DFT results

A film, in (10-10) orientation, of Cu$_7$Zn$_2$ (approximately 12 Å thick, with Ag on the outermost Cu sites) was studied in r2SCAN, where its mean density of states in a window of roughly ±0.2 eV centred on E$_F$ equals 0.338 states/eV per atom.
The (010) surface of AgSn5 [Cmmm] (7.3 Å film) was studied in LDA (remark: doubtful), where its mean density of states in a window of roughly ±0.2 eV centred on E$_F$ equals 0.644 states/eV per atom.
Within TM, HfPd$_2$Ti$_3$ [P4mm, tetragonal] is found to have a mean density of states in a window of roughly ±0.2 eV centred on E$_F$ of 0.688 states/eV per atom.
the (110) Ca$_2$Mg$_3$Y surface [P4/mmm, tetragonal] (8.1 Å thin film) was studied in HSE06, where its mean density of states in a window of roughly ±0.2 eV centred on E$_F$ equals 0.910 states/eV per atom.
Within LDA, the (110) PS$_4$Sc$_4$ surface [I4/m, tetragonal] (11.5 Å thin film) is found to have a mean density of states in a window of roughly ±0.2 eV centred on E$_F$ of 0.276 states/eV per atom.
Within HSE06, the (10-10) FeSn$_2$Y$_6$ surface [P-62m, hexagonal] (7.0 Å thin film) is found to have a mean density of states in a window of roughly ±0.2 eV centred on E$_F$ of 0.457 states/eV per atom, a spin polarization near the Fermi level of 11.05 % and a max. atomic spin moment m$_s$ of 2.872 Bohr magnetons.
Within HSEsol, the (110) Al$_2$CuPt$_2$Ti surface [P2/m, monoclinic] (3.8 Å thin film) (remark: doubtful) is found to have a mean density of states in a window of roughly ±0.2 eV centred on E$_F$ of 0.450 states/eV per atom.
Within r2SCAN+SOC, Y5GaAl4 [P4/mmm] is found to have a mean density of states in a window of roughly ±0.2 eV centred on E$_F$ of 0.343 states/eV per atom.
Within HSE06+D3(BJ), a 2D form of Fe$_2$NiTe$_2$ [Ibam, orthorhombic] (1L nanosheet) is found to have a mean density of states in a window of roughly ±0.2 eV centred on E$_F$ of 0.245 states/eV per atom, a spin polarization near the Fermi level of 4.51 % and a max. atomic spin moment m$_s$ of 3.370 Bohr magnetons.
the (10-11) AuIn$_8$Pd$_6$ surface [R-3, rhombohedral] (12.5 Å thin film) was studied in PBEsol, where its mean density of states in a window of roughly ±0.2 eV centred on E$_F$ equals 0.469 states/eV per atom.
A film, in (100) orientation, of GePt$_2$SrZn (approximately 9 Å thick, indexed in the ordered unit cell, with Ir on the outermost Pt sites) was studied in HSE12s (remark: doubtful), where its mean density of states in a window of roughly ±0.2 eV centred on E$_F$ equals 0.316 states/eV per atom.
the (100) AsCaNi$_2$Si surface [I4mm, tetragonal] (4.0 Å thin film) was studied in r2SCAN, where its mean density of states in a window of roughly ±0.2 eV centred on E$_F$ equals 0.684 states/eV per atom.
Within LDA, the (110) AlZn$_3$ surface [P4/mmm, tetragonal] (5.9 Å thin film) (remark: doubtful) is found to have a mean density of states in a window of roughly ±0.2 eV centred on E$_F$ of 0.469 states/eV per atom.
Within HSE06, Fe2Rh6B [Fm-3m] is found to have a mean density of states in a window of roughly ±0.2 eV centred on E$_F$ of 0.474 states/eV per atom, a spin polarization near the Fermi level of 36.33 % and a max. atomic spin moment m$_s$ of 3.784 Bohr magnetons.
the (11-20) Ag$_4$Al$_3$ surface [R3m, rhombohedral] (7.3 Å thin film) was studied in PBEsol (remark: doubtful), where its mean density of states in a window of roughly ±0.2 eV centred on E$_F$ equals 0.383 states/eV per atom.
the (11-20) Au$_2$CoCuSn$_4$ surface [P3m1, trigonal] (8.2 Å thin film) was studied in r2SCAN+rVV10, where its mean density of states in a window of roughly ±0.2 eV centred on E$_F$ equals 0.603 states/eV per atom.
Within LDA (VWN), the (0001) In$_4$Rh$_3$ surface [R-3m, rhombohedral] (7.2 Å thin film) is found to have a mean density of states in a window of roughly ±0.2 eV centred on E$_F$ of 0.601 states/eV per atom.
MoTa$_2$Ti [Immm, orthorhombic] was studied in r2SCAN, where its mean density of states in a window of roughly ±0.2 eV centred on E$_F$ equals 1.051 states/eV per atom and its Fermi velocity averaged over the Fermi surface equals 4.087 10⁵ m/s.
Within r2SCAN, the (100) Mg$_5$Sc$_3$ surface [I4/mmm, tetragonal] (5.0 Å thin film) is found to have a mean density of states in a window of roughly ±0.2 eV centred on E$_F$ of 1.029 states/eV per atom.
the (10-11) 2H-elemental silver surface (8.8 Å thin film) was studied in HSE06, where its mean density of states in a window of roughly ±0.2 eV centred on E$_F$ equals 0.254 states/eV per atom.
Pd2Ga2Al [P-3m1] was studied in optPBE-vdW, where its mean density of states in a window of roughly ±0.2 eV centred on E$_F$ equals 0.249 states/eV per atom.
Within SG4, the (100) CuRhSi$_2$Zr surface [I-4m2, tetragonal] (7.5 Å thin film) is found to have a mean density of states in a window of roughly ±0.2 eV centred on E$_F$ of 0.728 states/eV per atom.
Within PBEsol, the (110) AgAuTa surface [P4/nmm, tetragonal] (6.0 Å thin film) is found to have a mean density of states in a window of roughly ±0.2 eV centred on E$_F$ of 0.566 states/eV per atom.
InPt$_5$ [Cmmm, orthorhombic] was studied in r2SCAN, where its mean density of states in a window of roughly ±0.2 eV centred on E$_F$ equals 0.882 states/eV per atom.